Simulation summary

BEEF-vdW on rescaled rev-vdW-DF2 geometries gives Si in place of one Nb atom 3.3 Å below the Si-terminated NbSi2(10-12) surface (remark: the same calculation in rev-vdW-DF2 missed its lab check on pure metals) a reaction energy ΔE for host + Si(s) → Si-substituted host + Nb(s) of 3.59 eV and an energy of the impurity at this site relative to the same kind of site 4.1 Å deep (negative means more stable here) of -0.51 eV.

rev-vdW-DF2 gives Ti substituting for one Mo atom at a depth of 4.6 Å in Mo(100) (remark: this method missed its lab check on pure metals) a reaction energy ΔE for host + Ti(s) → Ti-substituted host + Mo(s) of -0.57 eV.